MACE-MPA-0 (machine-learned potential) run on ordered InSe0.5S0.5, two-dimensional structure, uniaxial strain of +4% in the sheet plane, transverse to the shortest primitive vector, no Poisson relaxation (remark: without LO-TO splitting) finished: maximum zone-center phonon frequency (no LO-TO splitting) = 257 cm-1
GGA-PBE run on NaAgCl2 (P3m1) (remark: without LO-TO splitting) finished: maximum zone-center phonon frequency (no LO-TO splitting) = 212 cm-1